Formula, System, Method, Remark, Result
interstitial N at the metastable form of the coincidence interface of NiAl(110) with N-terminated wurtzite AlN(000-1), "one solute atom per 0.93 nm², matched at 8:11 surface cells, rotated by 12.4°, AlN strained by 3.7% and -2.7%", r²SCAN, "not checked against measurements; an idealized interface, with no sites tried inside the AlN; the clean interface may be only metastable; the conductor would break within itself first; the fracture surfaces are metastable; includes a transfer of charge that parted faces wouldn't have", "free-surface segregation energy from an interstitial site in bulk NiAl (negative if bound), solute on the AlN fracture surface -1.54 eV"
interstitial carbon at the commensurate Ru(0001)/NiAl(110) interface, "one solute atom per 0.93 nm², matched at 8:15 surface cells, rotated by 30°, Ru strained by -0.2% and -2.2%", r²SCAN, "not checked against measurements; an idealized interface, with no sites tried inside the Ru; the conductor would break within itself first", free-surface segregation energy from an interstitial site in bulk NiAl (negative if bound) (solute on the Ru fracture surface) -2.90 eV
interstitial O at the coincidence interface of NiAl(110) with two sheets of graphene, "one solute atom per 1.04 nm², matched at 9:20 surface cells, rotated by 30°, graphene strained by 0.8% and -1.2%", r2SCAN+rVV10, "not checked against measurements; an idealized interface, with no sites tried inside the graphene", "EFS^seg, bulk NiAl interstitial site to NiAl fracture surface (negative if bound) -2.65 eV"
interstitial O at the coincidence interface of NiAl(110) with O-terminated α-quartz SiO2(0001), "one solute atom per 1.74 nm², matched at 15:8 surface cells, rotated by 30°, SiO2 strained by 2.9% and 0.8%", r²SCAN, "not checked against measurements; an idealized interface, with no sites tried inside the SiO2; the partner has distorted; the fracture surfaces are metastable; the conductor would break within itself first; the bare oxygen-rich face may have a lower form", "EFS^seg, bulk NiAl interstitial site to NiAl fracture surface (negative if bound) -4.14 eV"